At the r²SCAN level, MgZn2O3 in Imm2 (temperature: 300) shows a LTC in the direction of easiest heat flow at 300 K from the phonon Boltzmann equation at the r2SCAN level of 38.97 W/mK, an isotopically pure average lattice thermal conductivity at 300 K (r2SCAN, BTE) of 36.74 W/mK, a τ_4ph⁻¹/τ_tot⁻¹ for heat-carrying modes (r2SCAN-BTE, T = 300 K) of 7.0 %, a mean free path above which phonons carry half of the heat at 300 K (Boltzmann transport, r²SCAN) of 124.3 nm, a r2SCAN-BTE κ_l ∥ a at 300 K of 38.97 W/mK and a phonon thermal conductivity along b at 300 K from r²SCAN Boltzmann transport calculations of 30.16 W/mK.
At the r²SCAN level, Ba3SrGa4Al2O12Te in Cm shows a net spin moment of 0.0 μ_B/atom.
According to r2SCAN, from the optical spectrum, cubic thulium dihydride has an intraband plasma frequency of 5.11 eV.
At the HSE06 level, Tl2SiTe3 in Pnma shows a calculated min. direct gap of 0.63 eV.
According to r2SCAN0, CaCd2(O2)3 in Pbca has an enthalpy of formation of -1.1 eV/atom.
According to r2SCAN+rVV10, WAs2Te2 in P3m1 has an average volume per atom of 27 Å³ per atom.
At the r²SCAN level, Cu3InS4 in I-42m shows an average volume per atom of 19 Å³ per atom.
According to r²SCAN, Ta2Zn3Al14Si in C2/m has an elastic shear modulus of 28 GPa and a modulus of elasticity in tension of 77 GPa.
According to HSE06, on the structure from r2SCAN+rVV10, ordered Hf0.5Ti0.5OS in P21 has an ε_∞ (HSE06) of 7.85.
According to r²SCAN, Hg2TaNbO6 in Ima2 has an enthalpy of formation of -2.2 eV/atom.
According to r²SCAN, the WAlC2 (20-23) surface in P63/mmc has a surface energy γ of 1.8 J/m2.
At the Boltzmann equation in PET-MAD, on a structure that the potential relaxed and DFT didn't level, Ba3AlN3 in P63/m (temperature: 300) shows a directionally averaged lattice contribution to the thermal conductivity at 300 K (MLFF + BTE) of 2.03 W/mK, a highest principal lattice thermal conductivity at 300 K from the Peierls–Boltzmann equation with a machine-learned force field of 2.91 W/mK, a lattice thermal conductivity along the least conductive direction at 300 K (BTE, machine-learned potential) of 1.60 W/mK, a MLIP-based Boltzmann-transport lattice thermal conductivity anisotropy (highest/lowest direction) at 300 K of 1.82, an average lattice thermal conductivity without isotope scattering at 300 K from the Boltzmann transport equation with a machine-learned interatomic potential of 2.04 W/mK and an average phonon linewidth-to-frequency ratio at 300 K from the Boltzmann transport equation with a machine-learned interatomic potential of 3.89 %.